{"formula": "Te8Ti3W", "sg": "P-6m2", "xc": "rVV10", "calculated band gap [eV]": 0.00}